Computed values

r2SCAN gives orthorhombic Si4C3Ge (Pmm2) ((001) plane strained biaxially by -1%) a density of states within about 0.2 eV of the Fermi energy of 0.099 states/eV per atom and a mean in-plane stress (negative in compression) of -3.268 GPa.
r2SCAN predicts that rhombohedral Zr6Nb (R-3) has a density of states within about 0.2 eV of the Fermi energy of 1.344 states/eV per atom.